Calculated properties

At the RPBE level, Al4CoRu3 in Im-3m shows an energy of mixing ΔE_mix (reference states: AlRu and AlCo, both in space group Pm-3m) of -0.909 meV atom⁻¹.